Computed values

Sr2PdPuO6 (R-3) by DFT (r2SCAN) → effective density of valence states at 300 K 2.4e+19 per cm³, distance to the next valence band of its spin 0.16 eV, distance to the valence top of the other spin 1.34 eV
Al3AuLa3Sn2 (P-62m) by DFT (r2SCAN) → plasma frequency 2.95 eV, rms Fermi velocity 4.26 ×10⁵ m/s, resistivity times mean free path 25.1 ×10⁻¹⁶ Ω m², lowest plasma frequency 2.40 eV, highest plasma frequency 3.18 eV, resistivity times mean free path along best axis 22.0 ×10⁻¹⁶ Ω m²
At3Cl3Zr2 (Amm2) by r²SCAN+rVV10 → electron effective mass 1.90 electron masses
I8In2NaTl (I-4m2) by r²SCAN+rVV10 → energy above hull 68 meV/atom, cohesive energy 2.42 eV/atom, density 4.37 g/cm³, formation energy with spin-orbit coupling -0.691 eV/atom
YNi4Ge2 (P42/mnm) by DFT (r2SCAN) → unscreened plasma energy of free electrons 3.32 eV, least unscreened plasma energy over polarisations 2.87 eV, lowest plasmon 17.10 eV, plasmonic quality −ε1/ε2 at 633 nm 0.31, sunlight absorbed by an opaque piece 39 %, daylight through a 10 nm film 28 %
Au3PtZn8 (Fmmm) by DFT (r2SCAN) → plasma frequency 7.24 eV, rms Fermi velocity 10.3 ×10⁵ m/s, resistivity times mean free path 10.6 ×10⁻¹⁶ Ω m², lowest plasma frequency 6.26 eV, highest plasma frequency 7.81 eV, resistivity times mean free path along best axis 9.33 ×10⁻¹⁶ Ω m²
Ba4BiIr3O12 (C2/m) by DFT (r2SCAN) → formation energy -1.9 eV per atom
CaSi2Sr2 (P4/mbm) by DFT (r2SCAN) → site moments (Sr) 0.04 μB, site moments (Ca) 0.03 μB, site moments (Si) -0.04 μB
HfIrZr (Pnma) by DFT (r2SCAN) → states at the Fermi level 0.72 per eV per atom
Ni5PtSn2 (I4/mmm) by DFT (r2SCAN) → mean interband ε2 from 800 to 2500 nm 61
Mg2Pt3Sb3Ta (Cc) by DFT (r2SCAN) → energy above hull 0.0 meV/atom, cohesive energy 4.75 eV/atom, density 10.52 g/cm³, formation energy with spin-orbit coupling -0.729 eV/atom
Hf5Ir6Mg (Immm) by DFT (r2SCAN) → field gradient Vzz (Mg) 0.25 ×10²¹ V/m², field gradient's asymmetry (Mg) 0.51, quadrupole coupling size (Mg) 1.19 MHz, highest NQR line (Mg) 0.341 MHz
Ag12GaSn3 (P4/mmm), 119Sn Mössbauer spectrum by DFT (r2SCAN) → mean isomer shift against CaSnO3 or SnO2 2.14 mm/s
BaCoO8Te2 (C2/m) by r²SCAN+U → nearest neighbours (Te–O) 1.81 Å, nearest neighbours (Co–O) 2.00 Å, nearest neighbours (Ba–O) 2.75 Å
Ni2AuAl (P4/mmm) by DFT (r2SCAN) → mean interband ε2 from 800 to 2500 nm 41
HfTiN2 (R-3m) by DFT (r2SCAN) → elastic constant (C11) 498 GPa, elastic constant (C12) 147 GPa, elastic constant (C13) 175 GPa, elastic constant (C33) 480 GPa, elastic constant (C44) 203 GPa, elastic constant (C14) 33.7 GPa